Calculations on a Ga atom (neighbours O at 1.81, 1.87 and 1.90 Å; H at 1.59 Å; nearest metal Ga at 3.12 Å; 1.59 Å from the defect) at an O vacancy holding one H (charge +1; as H on metal; the missing O was bonded to 3 Ga; nearest metals Ga at 2.0 Å, Ga at 2.0 Å, Ga at 2.2 Å, Ga at 3.1 Å and Ga at 3.3 Å) in amorphous Ga2O3 with HSE06 on r²SCAN geometries (remark: such values missed their lab check; a learned potential made the glass) yield a ⁷¹Ga quadrupolar coupling constant C_Q of -16.9 MHz and an asymmetry parameter of the nuclear quadrupole interaction of 0.84.
Calculations on a Ga atom (bonded to 5 O; to 4 O without the defect; 3.95 Å from the defect) at an O vacancy (charge +2; the missing O was bonded to 2 Ga and 2 Zn; nearest metals Ga at 2.1 Å, Ga at 2.3 Å, Zn at 2.4 Å, Zn at 2.7 Å and Ga at 3.6 Å) in amorphous Ga-Zn oxide (Ga:Zn = 2:1) with LAK on r²SCAN geometries (remark: such values missed their lab check; a learned potential made the glass; the sign means little, as η is near 1) yield a ⁷¹Ga quadrupolar coupling constant C_Q of 14.0 MHz.
Calculations on a Ga atom (bonded to 4 O at 1.86 to 1.91 Å) in amorphous oxide with a metal composition of In:Ga:Zn = 3:2:1 (pristine structure from quench run 5) with r²SCAN with semicore states (remark: such values missed their lab check; a learned potential made the glass) yield a ⁷¹Ga quadrupolar coupling constant C_Q of 13.8 MHz.
Calculations on a Ga atom (bonded to 5 O at 1.87 to 1.99 Å) in amorphous oxide with a metal composition of In:Ga:Zn = 1:4:1 (pristine structure from quench run 6) with r²SCAN with semicore states (remark: such values missed their lab check; a learned potential made the glass) yield a ⁷¹Ga quadrupolar coupling constant C_Q of -8.1 MHz.
With r²SCAN with semicore states, we obtain for a Ga atom (bonded to 4 O at 1.83 to 1.93 Å) in a-GaZnO (Ga:Zn = 5:1) (pristine structure from quench run 8) (remark: such values missed their lab check; a learned potential made the glass; the sign means little, as η is near 1) a ⁷¹Ga quadrupolar coupling constant C_Q of 20.2 MHz.
With LAK on r²SCAN geometries, we obtain for a Ga atom (bonded to 5 O at 1.83 to 1.99 Å) in a-InGaO (In:Ga = 1:2) (pristine structure from quench run 6) (remark: such values missed their lab check; a learned potential made the glass; the sign means little, as η is near 1) a ⁷¹Ga quadrupolar coupling constant C_Q of -14.5 MHz.
With r²SCAN with semicore states, we obtain for a Ga atom (bonded to 5 O at 1.88 to 1.97 Å) in a-InGaO (In:Ga = 1:5) (pristine structure from quench run 5) (remark: such values missed their lab check; a learned potential made the glass) a ⁷¹Ga quadrupolar coupling constant C_Q of 18.3 MHz.
Calculations on a Ga atom (bonded to 4 O at 1.81 to 1.92 Å) (the highest in coupling of 6 such) in a-GaZnO (Ga:Zn = 1:1) (pristine structure from quench run 3) with LAK on r²SCAN geometries (remark: such values missed their lab check; a learned potential made the glass) yield a ⁷¹Ga quadrupolar coupling constant C_Q of 22.1 MHz.